Compound & Space group & System & Theory & Result \\
\hline
ordered In0.25Ga0.75Se0.75S0.25 & - & neutral Se vacancy (next to 3 Ga) in a sheet, 48-site supercell & PBEsol+D3(BJ) & electron affinity 4.51 eV \\
Cs2CdS2 & No. 72 & neutral Cd vacancy, pure-element reservoirs, 50-atom supercell & GGA-PBEsol & defect formation energy 3.62 eV \\